GaMn₆Ge in P-6m2 by r²SCAN -> absorption of a small sphere in water (400 to 700 nm) 14 μm²/μm³, absorption of a small sphere in water (700 to 1350 nm) 5.5 μm²/μm³